1. amorphous InGaZnO4, O atom (bonded to 2 In and 1 Ga; to 3 In and 1 Ga without the defect; 3.30 Å from the defect) at interstitial H (charge -1; as a hydroxyl; nearest metals Zn at 2.4 Å, Ga at 2.7 Å, In at 2.8 Å, In at 2.9 Å and Zn at 3.3 Å): DFT (r2SCAN) (remark: not checked against measurements; a learned potential made the glass; metals trap two of the electrons, and in HSE06 such forms are almost never as stable as charge +1; includes a lasting rearrangement of the glass; without the cell's charged background, about 0.2 eV higher per unit of positive charge; with the core hole its sign may differ) initial-state O 1s binding-energy shift (relative to its element's mean in the defect-free film) -0.49 eV, initial-state O 1s binding-energy shift (relative to the same atom without the defect) -0.12 eV